First-principles data

Compound & Space group & Case & Theory & Result \\
\hline
cubic Mo$_4$GaSe$_8$ & - & iron dopant on a gallium site, 1 out of 4 & r2SCAN meta-GGA & lattice constant a 10.24 Å; mean distance from the doped site to its 4 nearest neighbours 2.417 Å; change in volume per atom -0.011 % \\
Al1 Cu1 Nb1 & I4mm, #107 & neutral interstitial hydrogen atom, supercell size: 27 atoms, reference: pure elements & DFT (PBEsol) & formation energy -0.10 eV \\
Cl6 I1 Se6 W1 & P$\bar{1}$, #2 & sulfur dopant on a selenium site (site 3 of 3), 1 out of 12 & r2SCAN+D3(BJ) & substitution energy -0.04 eV \\
Sn1 V5 & Cmmm, #65 & - & MACE-MPA-0 (machine-learned potential) & volume 14.7 Å³ per atom \\
S4 Sb1 V1 & C2/m, #12 & nanosheet, 1L & r2SCAN+rVV10 & net magnetic moment 0.30 μB per atom \\
K2Li4SbAs & Pmm2 & - & DFT-LDA & hole mass (harmonic mean over directions) 0.352 m_e; shear modulus (Hill average) 14.89 GPa; Young's modulus (Hill average) 36.46 GPa; highest zone-centre vibration of the computed cell 451.0 cm⁻¹; energy of mixing from KLi2As and KLi2Sb in the Pmmn structure 7.136 meV/atom; Poisson's ratio (Hill average) 0.224 \\
Ca1 Cl2 O2 Pb2 & - & antimony dopant on a lead site in a sheet, 1 out of 10 & DFT (PBEsol) & net spin moment of the cell 1 μB; largest spin moment on one atom 0.129 μB \\
WB2 & R-3m & (10-11) surface, 12.3 Å film & r2SCAN meta-GGA & work function 4.56 eV \\